| Compound | Theory | Theoretical electronic band gap [eV] |
|---|---|---|
| O3-NaScO2 | r2SCAN | 4.59 |